DFT results

According to r2SCAN + T-matrix and Boltzmann transport, Ga-site Ce in ZnInGaO4 (indium gallium zinc oxide) (R3m) (ordered model, q = +1, n_def = 1×10²⁰ cm⁻³, without phonon-carrier scattering) (remark: this method missed its lab check on dopants that give free carriers; the real, disordered material conducts heat much less well) has a ⟨τph-def⁻¹⟩ at 0.5 THz (mass difference only) of 0.0062 ns⁻¹, a ⟨τph-def⁻¹⟩ at 1 THz (mass difference only) of 0.11 ns⁻¹, a ⟨τph-def⁻¹⟩ at 1.5 THz (mass difference only) of 0.69 ns⁻¹, a ⟨τph-def⁻¹⟩ at 2 THz (mass difference only) of 2.1 ns⁻¹, a ⟨τph-def⁻¹⟩ at 3 THz (mass difference only) of 4.8 ns⁻¹ and a ⟨τph-def⁻¹⟩ at 4 THz (mass difference only) of 35 ns⁻¹.